1. Re on Mo's site beside O on Te's site in free-standing monolayer 2H-MoTe2: rev-vdW-DF2 (remark: a lower bound, as the guest's own compounds aren't counted; not checked against measurements) E^f[X⁰] in the Mo-rich limit, with μ(Re) from hcp Re and μ(O) from O₂(g) -0.64 eV, E^f[X⁰] in the Te-rich limit, with μ(Re) from hcp Re and μ(O) from O₂(g) -0.90 eV
2. tantalum atom replacing sulfur in a free-standing 2H-MoS₂ monolayer: r2SCAN+rVV10 (remark: a lower bound, as the guest's own compounds aren't counted; not checked against measurements) formation energy of the neutral defect under Mo-rich conditions, with μ_Ta referenced to bcc Ta 3.59 eV, formation energy of the neutral defect under S-rich conditions, with μ_Ta referenced to bcc Ta 4.97 eV
3. Cl on Se's site beside Cl on Se's site across the layer in free-standing monolayer 2H-WSe2: DFT-HSE06 (remark: a lower bound, as the guest's own compounds aren't counted; not checked against measurements) defect formation energy in the neutral charge state, W-rich limit, Cl₂ gas as the Cl reservoir 0.56 eV, defect formation energy in the neutral charge state, Se-rich limit, Cl₂ gas as the Cl reservoir 2.50 eV
4. gallium atom replacing molybdenum in a free-standing 2H-MoSe₂ monolayer: DFT-HSE06 (remark: a lower bound, as the guest's own compounds aren't counted; not checked against measurements) formation energy of the neutral defect (Mo-rich, Ga from solid Ga) 4.14 eV, formation energy of the neutral defect (Se-rich, Ga from solid Ga) 1.83 eV